DFT results

With PBEsol, we obtain for C11b NbSi₂ (I4/mmm) a N(E) within ~0.2 eV of EF of 0.312 states/eV per atom and a ⟨vF⟩ of 6.723 10⁵ m/s. With GFN1-xTB (tight binding), we obtain for C5 Ge1 Si4 (R3m) (1.5 GPa) (remark: doubtful: it relaxed to a cell whose proportions differ from the given one's by over 8%) a N(E) within ~0.2 eV of EF of 0.266 states/eV per atom. With LDA, we obtain for α-Sn a N(E) within ~0.2 eV of EF of 0.065 states/eV per atom. Calculations on rocksalt ScBi (Fm3̄m) (+1% strain along the [111] axis, no transverse cell relaxation) with r²SCAN yield a N(E) within ~0.2 eV of EF of 0.153 states/eV per atom, a ⟨vF⟩ of 6.230 10⁵ m/s, an energy relative to the unstrained structure of 0.450 meV per atom and a σ_uniaxial (tensile > 0) of 0.939 GPa.